Calculated properties

At the HSE level, Ge-site Si (5-fold site) in tetragonal lanthanum ruthenium germanide (LaRuGe3) in #107 (on 1 of 15 sublattice sites) shows a substitution energy of 0.0 eV.
According to SevenNet-l3i5 (machine-learned potential), the (100) surface of BaAlSiF in P4/nmm (4.2 Å film) has a surface energy per unit area of 0.5 J m⁻².
According to rVV10, the tetragonal Ru2GeSn (1 1 0) surface in #123 (8.7 Å slab) (remark: doubtful: it includes the strain energy of another functional's geometry) has a surface energy per unit area of 1.1 J m⁻².
At the HSE level, tetragonal MgBeSi2As4 in #82 shows a calculated energy band gap of 1.8 eV.
According to MS-PBEl, Zn-site Cd (site 5 of 7) in triclinic intermetallic MgHfZn11 in #2 (on 1 of 22 sublattice sites) has an average DOS within approximately ±0.4 eV of the Fermi level of 0.231 states/eV per atom.
According to HSE, neutral Li in an interstitial position in rhombohedral beryllium cadmium zinc sulfide (Be3CdZn3S7) in #160 (vs. pure elements, 42 atoms/cell) (remark: doubtful: it includes the strain energy of another functional's geometry) has a defect formation enthalpy ΔHf of 0.9 eV.
According to HISS, monoclinic AgOF in #12 (remark: doubtful) has a calculated energy band gap of 1.2 eV.
According to r²SCAN, monoclinic AgGe2As3 in #9 has a mean atomic volume of 24 Å³/atom.
According to mBEEF, hexagonal InGaO3 in #194 has a calculated maximum gap around the Fermi energy of 2.310 eV and a calculated HOMO-LUMO energy gap ΔEHL of 2.310 eV. When InGaO3 (β-Ga2O3 type, C2/m) is measured, the band gap is 3.3 eV (approximate).
According to SCAN, Ta-site Mo in cubic potassium tantalum ruthenium oxide (K2TaRuO6) in #225 (on 1 of 4 sublattice sites) (remark: not the ground state; doubtful: it includes the strain energy of another functional's geometry) has a substitution energy of 2.4 eV.
At the vdW-DF-cx level, 1T-TiTe2 shows an average DOS within approximately ±0.4 eV of the Fermi level of 0.521 states/eV per atom.
At the r²SCAN level, TaVSi in Pnma shows a formation enthalpy of -0.7 eV/atom.